IGZO (P2/m), pair made of the Zn vacancy and W on the In site, Ga and Zn ordered in rows, charge 0, spin 1/2, on the In site with 6 O at a mean 2.19 Å, about C1 symmetry, nucleus: W with 7 O at 1.87 to 2.60 Å, part of the defect and with the most spin by hybrid DFT (HSE06) (remark: transition-metal guests' couplings missed their lab check; sensitive to the k-mesh; much of the isotropic part may be the PAW potential's error; the PAW potential made test molecules' isotropic parts too large; the orbital term is left out, and may be large; the isotropic part lacks core polarization; in a test radical the isotropic part was over 25% off the all-electron value) -> ¹⁸³W isotropic hyperfine coupling constant -163 MHz
HZO (Pc), pair made of the Hf vacancy and W on the Hf site, polar orthorhombic phase, Hf and Zr in alternate (001) planes, charge -1, spin 1/2, about C1 symmetry, nucleus: W with 7 O at 1.74 to 2.30 Å, part of the defect, 3.67 Å from the atom with the most spin by PBEsol on HSE06 geometries (remark: transition-metal guests' couplings missed their lab check; this charge is never the stable one; the PAW potential made test molecules' isotropic parts too large; the isotropic part lacks core polarization) -> ¹⁸³W isotropic hyperfine coupling constant -0.34 MHz
baddeleyite-type hafnium oxide, pair made of W on the Hf site and Ba on the Hf site, charge +1, spin 1/2, about C1 symmetry, nucleus: W with 7 O at 1.79 to 2.25 Å, part of the defect, 4.68 Å from the atom with the most spin by PBEsol on HSE06 geometries (remark: transition-metal guests' couplings missed their lab check; a lower, rearranged state exists; the PAW potential made test molecules' isotropic parts too large; the isotropic part lacks core polarization) -> ¹⁸³W isotropic hyperfine coupling constant -0.23 MHz